Computed values

At the RPBE on r2SCAN geometries level, interstitial Ru in amorphous W36Si14N50 (relaxed from the largest voids, mean over sites) (remark: the same calculation in r2SCAN missed its lab check; a learned potential made the glass; the glass settled further at some sites; single hops understate the barrier to diffusion) shows a minimum single-hop barrier of 1.00 eV and a saddle-point solution energy of the lowest-barrier hop vs. bulk Ru of 2.01 eV.
At the RPBE ΔSCF on r2SCAN+rVV10 geometries level, a C atom (bonded to H and 2 C) of intact adsorbed hexafluoroacetylacetone (enol) on bare C54-TiSi2(001) (coverage 0.64 per nm²) (remark: not checked against measurements; the thin slab distorts; the surface is metastable, as it has a lower form) shows a core-level C 1s binding-energy shift (relative to C bonded to H and 2 C in gaseous Hhfac, after adding the adsorbate-free surface's work function) of -3.36 eV.
At the r2SCAN + Boltzmann transport with a constant mean free path level, silver subfluoride (Ag2F) [#164] (r2SCAN structure) (remark: this method missed its lab check; so anisotropic that a polycrystal's value can lie far from the mean) shows an ordinary low-field Hall coefficient RH for B ∥ a at 295 K (negative for electrons) of -1.58 ×10⁻¹⁰ m³/C, an initial slope dρ_H/dB of the ordinary Hall resistivity at 295 K for B ∥ c (negative if electron-like) of -2.72 ×10⁻¹⁰ m³/C and a 295 K ordinary Hall coeff. (low field, avg. over directions, − for electrons, + for holes) of -1.96 ×10⁻¹⁰ m³/C.
According to HSE, the F_O defect in amorphous In2O3 (mean over 3 sites with 3 In around the replaced O) (remark: a learned potential made the glass; not checked against measurements; the sites that gave a value needn't be typical) has an energy change on filling the oxygen vacancy from ½F2 (charge +2 before and +1 after, Fermi level at the conduction band edge, negative if favourable) of -3.80 eV.
According to r²SCAN, antipolar orthorhombic (Pbca) HfO2 with La on 6.25% of the cation sites and compensating vacancies on 1.56% of the O sites, with the dopants filling adjacent cation planes in turn, normal to the polar phase's c axis (stress-free, Hf30La2O63 cell) (remark: not checked against measurements) has a minimum pseudocubic lattice parameter of 5.041 angstrom, a bpc (apc ≤ bpc ≤ cpc) of 5.100 angstrom and a long-axis lattice parameter of the pseudocubic cell of 5.253 angstrom.
According to r²SCAN, the 13 non-hydroxyl O atoms (those within 4 Å of the defect) at interstitial H (charge -1; as a hydroxyl; nearest metals Ga at 2.4 Å, Ga at 2.5 Å, In at 2.7 Å, Ga at 2.8 Å and In at 3.0 Å) in amorphous ternary oxide containing indium and gallium in a mole ratio of 3 to 1 (remark: not checked against measurements; a learned potential made the glass; it may ionize in a larger cell; metals trap two of the electrons, and in HSE06 such forms are almost never as stable as charge +1; includes a lasting rearrangement of the glass; without the cell's charged background, about 0.2 eV higher per unit of positive charge) has an average defect-induced change in the initial-state O 1s binding energy of the same atoms of -0.19 eV.
According to PBE0-D3(BJ)/SMD//B3LYP-D4, the reaction H2O2 + GeHF(SiH3)2 → H2O + GeF(OH)(SiH3)2 in aqueous solution (undissociated molecules at 1 mol/L in pure water, no explicit solvent) (remark: checked against only a few measurements) has a Gibbs free energy change for the reaction at 25 °C of -366.9 kJ mol⁻¹.
According to PBEsol on r2SCAN+rVV10 geometries, substitutional Ba on the Pb site at the 180° domain wall lying in the (100) plane of tetragonal PbTiO3 (with a and b clamped to SrTiO3, charge 0, defect at (0, 0, 0) of the non-polar parent's cell, one defect per 65 Å² of wall, wall moving held flat) (remark: not checked against measurements) has an easier-direction activation barrier for a domain-wall step across the defect of 0.245 eV, an activation energy for the domain wall to step through the defect (harder direction) of 0.369 eV, a ΔE_barrier for the DW to pass the defect, overall, easier direction of 0.468 eV, a ΔE_barrier for the DW to pass the defect, overall, harder direction of 0.469 eV and an energy barrier for moving the defect-free domain wall over the same wall area of 0.317 eV.
At the r²SCAN level, an O atom (bonded to 1 In, 2 Ga and 1 Zn; 2.72 Å from the defect) at an O vacancy holding one H (charge -1; as H on metal; the missing O was bonded to 1 In and 2 Ga; nearest metals Ga at 1.6 Å, Ga at 2.2 Å, In at 2.5 Å, Ga at 2.7 Å and Ga at 3.5 Å) in a-InGaZnO (In:Ga:Zn = 2:3:1) (remark: not checked against measurements; a learned potential made the glass; it may ionize in a larger cell; metals trap two of the electrons, and in HSE06 such forms are almost never as stable as charge +1; without the cell's charged background, about 0.2 eV higher per unit of positive charge; with the core hole its sign may differ) shows an O 1s binding energy shift without final-state effects, relative to the O average in the defect-free film of 0.46 eV and an initial-state contribution to the O 1s binding energy shift, referenced to the same atom with no defect present of 0.05 eV.
At the r²SCAN level, W in an interstitial position in cubic SrTiO3 (remark: this charge state isn't settled) shows a d_min(W–O), q = +1 of 2.08 angstrom.
According to transition-state theory on RPBE//r2SCAN+rVV10, the ligand transfer F* + TiCl4 → Cl* + TiFCl3, which hands Cl to a top Al atom (originally bonded to 4 F and 2 O) on amorphous AlOF (1.39 nm² cell) (remark: r2SCAN+rVV10 missed its lab check on barriers; a higher saddle may lie on the way; a lower path may exist; one site of one small amorphous model; the barrier may be largely the molecule's release from another site; the products lie above the transition state; the starting site has a lower form) has a log10 of the reaction rate per free site (s⁻¹) from the gas at 1 Torr and 250 °C of -19.7 and a log10 of the reaction rate per free site (s⁻¹) from the gas at 1 Torr and 350 °C of -16.5.
At the scalar-relativistic r2SCAN level, a single gas-phase pair of neutral Ca and Tc atoms (lowest electronic state found, the interaction energy over the bare nuclei's repulsion) (remark: not checked against measurements; r2SCAN's free Tc atom has a configuration that isn't the lowest in CCSD(T)) shows a screening function Φ(R = 0.9 Å) of 0.0133, a screening function Φ(R = 1 Å) of 0.00911, a screening function Φ(R = 1.1 Å) of 0.00631, a screening function Φ(R = 1.2 Å) of 0.00435, a screening function Φ(R = 1.3 Å) of 0.00291 and a screening function Φ(R = 1.4 Å) of 0.00188.
At the rev-vdW-DF2 level, subsurface F_i in CoSi2(111) (Si termination) (the most weakly bound atom of an adsorbed layer of 4.0 F atoms/nm² (2 per cell), with the others left on the surface, most stable site up to 2.58 Å deep) (remark: metastable, as a structure with a displaced host atom lies lower) shows a frozen-host frequency of the lowest-lying of the three vibrational modes of the fluorine atom of 129 cm^-1, a middle of three vibrational eigenfrequencies with only the F atom free to move of 330 cm^-1 and a frequency ν of the stiffest of the three localized F modes with the host held fixed of 485 cm^-1.
According to HSE, an N vacancy close to the Si3N4/GaN interface for the two polar orientations of GaN (1.4 Å into the amorphous Si3N4 from interface 2, the N face, (000-1), of GaN against Si3N4, at a site bonded to 3 Si) (remark: one site in one model) has a total spin magnetisation in charge state 0 of 1 Bohr magnetons, a shortest distance between Si atoms on opposite sides of the vacancy, charge state 0 of 2.38 angstrom and a peak single-atom spin from Hirshfeld population analysis, on Si, in the 0 charge state of 0.46 Bohr magnetons.
At the HSE06 on r2SCAN+rVV10 geometries level, Mg-Hf co-doped h-BN-like GaN (25% Mg, 25% Hf of cation sites), constrained to be planar (stress-free, one quasi-random Ga24Mg12Hf12N48 cell) (remark: not checked against measurements) shows a relative energy with respect to the wurtzite phase of 121.4 meV per formula unit.
At the r2SCAN+rVV10 level, tetragonal (P42/nmc) Hf0.5Zr0.5O2 with Lu on 12.5% of the cation sites and Ta on 12.5% of the cation sites (stress-free, one quasi-random Hf12Zr12Lu4Ta4O64 cell) (remark: not checked against measurements) shows a mean optical dielectric constant of 4.90.
According to r2SCAN+rVV10, Co(CO)3(NO) adsorbed on monolayer MoS2 (freestanding) (coverage 0.72 per nm², intact) (remark: not checked against measurements) has an E_ads (negative for stable adsorption) of -0.40 eV.
According to r²SCAN, a Zn atom (bonded to 4 O; 2.54 Å from the defect) at an O vacancy (charge +2; the missing O was bonded to 2 In and 2 Zn; nearest metals Zn at 2.1 Å, In at 2.4 Å, In at 2.5 Å, Zn at 2.5 Å and In at 3.2 Å) in a-InGaZnO (In:Ga:Zn = 3:1:2) (remark: not checked against measurements; a learned potential made the glass; without the cell's charged background, about 0.2 eV higher per unit of positive charge; with the core hole its sign may differ) has a Zn 1s binding energy shift without final-state effects, relative to the Zn average in the defect-free film of 0.57 eV and an initial-state contribution to the Zn 1s binding energy shift, referenced to the same atom with no defect present of 0.34 eV.
At the r2SCAN-D4//ωB97X-D3(BJ) level, gaseous Co(CO)2(NO)(NH3) (name: amminedicarbonyl(nitrosyl)cobalt) (remark: not checked against measurements; the ion is at best metastable) shows an adiabatic electron affinity of 0.61 eV and a VDE of the anion of 1.30 eV.
According to r2SCAN+rVV10//rev-vdW-DF2, the step Al(acac)(CH3)2_ads → Al(CH3)2_ads + acac_ads on the Al/Sc-terminated Al3Sc(111) slab (acac: acetylacetonate) (remark: the same calculation in rev-vdW-DF2 missed its lab check; an earlier saddle may be higher) has a forward activation barrier from the adsorbed reactant of 0.36 eV and a transition-state energy relative to the gas-phase reactant of -1.24 eV.
At the PW6B95-D3(BJ)//ωB97X-D3(BJ) level, the gas-phase reaction between SiH3Cl and atomic H yielding SiH3 and HCl by abstraction (remark: the same calculation in ωB97M-V missed its lab check on activation energies; a lower saddle may exist) shows an enthalpic barrier at 298 K from infinitely separated reactants along the doublet reaction path of 67.2 kJ mol⁻¹.
At the rev-vdW-DF2 level, the bond scission of adsorbed CHOH that gives COH* and H* on ruthenium (10-11) shows a stretched C-H bond length in the TS geometry (bond breaking) of 1.44 angstrom, an absolute value of the transition-state imaginary frequency, frozen slab of 448 cm^-1 and a net QTAIM charge on the adsorbate in the transition state of -0.35 e.
At the ωB97M-V//r2SCAN+rVV10 level, the reaction Al(acac)3* → Al vacancy + Al(acac)3(g) at a top Al atom (originally bonded to 5 F) on (11-20) face of alpha-AlF3 (1.39 nm² cell) (remark: not checked against measurements; a state may be metastable) shows a desorption energy of the volatile etch product of 4.58 eV.
According to r²SCAN, an O atom (neighbours Ga at 1.83 Å (which has 4 O), Ga at 1.88 Å (3 O), In at 2.09 Å (5 O); 3.16 Å from the defect) at an O vacancy (charge +1; the missing O was bonded to 2 Ga and 2 Zn; nearest metals Ga at 1.7 Å, Zn at 2.1 Å, Zn at 2.3 Å, Ga at 2.6 Å and Zn at 3.5 Å) in low-density amorphous structure of InGaZnO4 at 5.24 grams per cubic centimetre (remark: not checked against measurements; a learned potential made the glass; the structure isn't a minimum in HSE06; this form is never the stable one in HSE06) has a contact hyperfine parameter for O-17 of -37.3 MHz, a principal ¹⁷O HFCC (smallest in magnitude) of -29.0 MHz, an intermediate-magnitude principal component of the oxygen-17 hyperfine interaction of -29.2 MHz and a principal ¹⁷O hyperfine coupling constant of largest magnitude of -53.9 MHz.